DFT results

r2SCAN+rVV10 run on unsupported (101) nanosheet comprising 4 cationic layers of orthorhombic Pca21-ZrO2, polar c axis, F⁻ adsorption on the positive face and F-for-O substitution on the negative face, 1 of each per 37 Å² surface cell (remark: not checked against measurements) finished: γ_surf (mean of both faces, relative to the crystal and free HF and H2O at 0 K) = 1.22 J m-2, formation energy relative to bulk monoclinic P21/c and gas-phase HF and H2O at 0 K = 738.6 meV per cation, energy of the parent bulk crystal relative to the bulk monoclinic (P21/c) phase = 34.8 meV per cation, energy change ΔE on adding charges to the faces of the bare film by uptake of HF and loss of H2O (per pair, negative when favoured) = -3.484 eV, vacuum level of the positively polarized surface relative to the negatively polarized surface = -0.69 eV, ΔIP vs. bare film (bulk VBM reference, mean of both surfaces) = 1.17 eV
r2SCAN on r2SCAN+rVV10 geometries run on M-phase (P21/c) HfO2 (111) film with 5 layers of metal ions and vacuum on both sides, NH3 coverage of 3 per 49 Å² on each side (remark: not checked against measurements) finished: γ_surf (mean of both faces, relative to the crystal and free NH3 at 0 K) = 0.45 J m-2, total energy referenced to the bulk monoclinic (P21/c) crystal and isolated NH3 molecules at T = 0 K = 137.6 meV per cation, reaction energy per NH3 taken up by the bare film (negative if exothermic) = -1.045 eV
one-shot HSE06 on r2SCAN+rVV10 orbitals and geometries run on M-phase (P21/c) Hf0.5Zr0.5O2 (010) film with 6 layers of metal ions and vacuum on both sides, ordering: alternating Hf/Zr planes, surface substitution: O → 2 F, substitutions per face per cell: 1, cell area: 27 Å² (remark: not checked against measurements) finished: γ_surf (mean of both faces, relative to the crystal and free HF and H2O at 0 K) = 0.19 J m-2, formation energy relative to bulk monoclinic P21/c and gas-phase HF and H2O at 0 K = 53.2 meV per cation, E_sub per substitution of 2 F for one O on the pristine slab, using HF and producing H2O (negative when energetically favoured) = -1.929 eV, ΔIP vs. bare film (bulk VBM reference, mean of both surfaces) = -0.02 eV